DFT results

tetragonal Sr4Mg3 (space group #139) by r²SCAN => compression modulus 18 GPa
monoclinic Y(NO3)3 (space group #14) by r2SCAN+rVV10 => average Bader volume of Y 11.9 Å3, average Bader volume of N 5.7 Å3, average Bader volume of O 14.3 Å3